DFT results

- ZrIr4Ga3 (P4/mmm): r2SCAN electric field gradient Vzz at Ir 10.6 ×10²¹ V/m², Ir quadrupolar asymmetry parameter ηQ 0.55
- cubic perovskite BaRuO3 (Pm-3m): r2SCAN stiffness constant D in the magnon dispersion E = Dq² 342 meV Å², exchange stiffness constant 4.6 pJ/m